DFT results

Crystal	Space group	Case	Functional	Remark	Result
Pt5NiAg4	P4/mmm	-	SCAN	-	DOS within ~0.2 eV of EF 0.613 states/eV per atom; spin polarisation near the Fermi level -19.94 %; highest spin moment of any atom 1.100 Bohr magnetons
intermetallic HfCuGa	P6̄2m	-	DFT-PBEsol	-	elastic stiffness c33 210.2 GPa; elastic stiffness c44 105.0 GPa; Poisson's ratio (Hill) 0.263; polycrystalline longitudinal elastic wave velocity vl 4.794 km/s; S-wave velocity of the polycrystalline material 2.718 km/s; Debye temperature derived from elastic moduli 360.6 K
intermetallic Li₈Ag	I4/mmm	-	PET-OMat-S (machine-learned potential)	-	volume 18.5 Å^3/atom
monoclinic ZrO2	P21/c	-1.5% uniaxial strain along [001]	DFT-r2SCAN	doubtful	directionally averaged hole effective mass (harmonic mean) 2.934 m_0
In2GaAl2N5	I-4m2	-	optB88-vdW	-	effective mass of electrons 0.15 m_0
ordered Ga₀.₈₇₅Al₀.₁₂₅Te₀.₁₂₅Se₀.₈₇₅	P3m1	+1% strain applied along the [11̄00] axis	HSE06+D3	-	lattice constant a 3.825 angstrom; unit-cell parameter c 33.07 angstrom; crystal density 4.767 g/cc; mean nearest-neighbour distance 2.469 angstrom; minimum first-shell distance around Te 2.594 angstrom; longest Te bond length in the first coordination shell 2.598 angstrom
Cd₆SSe₂Te₃	Pm	-	Stillinger-Weber (force field)	-	lowest q = 0 optical phonon frequency ν_opt (minus sign if imaginary) 51.62 cm^-1
intermetallic Nb₄W₂CoNi	R3̄m	(0001)-plane biaxial strain: +2%	DFT-r2SCAN	-	net magnetization 0.34 μ_B/atom